compound	space group	system	method	result
Mg(NO3)2	P-3m1	-	r2SCAN+SOC	band gap E_g including spin-orbit coupling (r2SCAN) 2.47 eV
CrMn3MgO8	Cm	-	r2SCAN+U	stiffness coefficient c44 50.1 GPa; stiffness coefficient c55 52.8 GPa; stiffness coefficient c66 74.3 GPa; stiffness coefficient c15 -5.2 GPa; stiffness coefficient c25 11.9 GPa; stiffness coefficient c35 -5.4 GPa
MgHgTe2	I-42d	-	r2SCAN+rVV10	hole effective mass in the ab plane 0.71 m0; hole mass parallel to the c-axis 0.71 m0
Pd6Sr3As4P2	Immm	-	r2SCAN	enthalpy of formation -0.87 eV atom⁻¹
Ag2ZnSiO4	I-4	-	r2SCAN	V_zz at the O nucleus 4.52 ×10²¹ V/m²; η of the EFG at O 0.62; magnitude of the O quadrupole coupling constant 2.80 MHz; highest ν_NQR(O) 0.789 MHz
Ni2IrSn4	C2/m	119Sn Mössbauer spectrum	r2SCAN	mean IS (vs. CaSnO3 or SnO2) 1.88 mm/s
Bi3SeS3	P2_1/m	-	r2SCAN+rVV10	DOS(E_F) 0.27 per eV per atom
Y7FeBr12	P-1	-	r2SCAN+rVV10	enthalpy of formation -1.76 eV atom⁻¹